Calculated properties

Calculations on tetragonal MgVSn4 (I4/mcm, No. 140) with DFT-r2SCAN yield a normalized volume derivative of the magnetic moment, (V/M)(dM/dV) of 0.57 and a modulus of hydrostatic compression of 63.0 GPa.

With r2SCAN+U, we obtain for rhombohedral ZnMoO2 (R-3m, No. 166) a normalized volume derivative of the magnetic moment, (V/M)(dM/dV) of 0.41 and a modulus of hydrostatic compression of 103 GPa.

With DFT-r2SCAN, we obtain for hexagonal Sc2Fe3Ir (P6_3/mmc, No. 194) a normalized volume derivative of the magnetic moment, (V/M)(dM/dV) of 1.17 and a modulus of hydrostatic compression of 130 GPa.

Calculations on G-phase Zr6Co16Ge7 with DFT-r2SCAN yield a normalized volume derivative of the magnetic moment, (V/M)(dM/dV) of 2.06 and a modulus of hydrostatic compression of 174 GPa.

Calculations on monoclinic Sm2CoGe2 (C2/m, No. 12) with DFT-r2SCAN (remark: 4f moments left out) yield a normalized volume derivative of the magnetic moment, (V/M)(dM/dV) of 1.32 and a modulus of hydrostatic compression of 81.3 GPa.

With DFT-r2SCAN, we obtain for hexagonal LaCo3CuC (P6/mmm, No. 191) a normalized volume derivative of the magnetic moment, (V/M)(dM/dV) of 4.52 and a modulus of hydrostatic compression of 151 GPa.

With DFT-r2SCAN, we obtain for tetragonal MnPt4CuGa2 (P4/mmm, No. 123) a normalized volume derivative of the magnetic moment, (V/M)(dM/dV) of 0.40 and a modulus of hydrostatic compression of 197 GPa.

With DFT-r2SCAN, we obtain for FeNiP (P-62m) a normalized volume derivative of the magnetic moment, (V/M)(dM/dV) of 1.29 and a modulus of hydrostatic compression of 168 GPa.

Calculations on monoclinic LaY6Al2 (C2/m, No. 12) with DFT-r2SCAN yield a normalized volume derivative of the magnetic moment, (V/M)(dM/dV) of -0.08 and a modulus of hydrostatic compression of 44.8 GPa.

Calculations on orthorhombic TmCoSn (Pnma, No. 62) with DFT-r2SCAN (remark: 4f moments left out) yield a normalized volume derivative of the magnetic moment, (V/M)(dM/dV) of 1.44 and a modulus of hydrostatic compression of 79.1 GPa.

With DFT-r2SCAN, we obtain for orthorhombic SrNiZr2N4 (Cmcm, No. 63) a normalized volume derivative of the magnetic moment, (V/M)(dM/dV) of 0.63 and a modulus of hydrostatic compression of 174 GPa.

Calculations on NbMnRu2 (Fm-3m) with DFT-r2SCAN yield a normalized volume derivative of the magnetic moment, (V/M)(dM/dV) of 0.55 and a modulus of hydrostatic compression of 225 GPa.